| crystal | case | method | remark | result |
|---|---|---|---|---|
| amorphous InGaZnO4 | In atom (bonded to 5 O; 2.92 Å from the defect) at interstitial H (charge +1; as a hydroxyl; nearest metals Zn at 2.4 Å, Ga at 2.5 Å, In at 2.8 Å, In at 2.9 Å and Zn at 2.9 Å) | r2SCAN meta-GGA | such values missed their lab check, which had only other elements; a learned potential made the glass; includes a lasting rearrangement of the glass | quadrupole coupling C_Q of ¹¹⁵In 301 MHz; field-gradient asymmetry η 0.54 |
| O at the (11-21)[1-100] symmetric tilt grain boundary of hcp Ti | one solute atom per 0.74 nm² | r2SCAN meta-GGA | this method missed its lab check | segregation energy from an interstitial site in bulk Ti (negative if bound) (most stable site) 0.02 eV |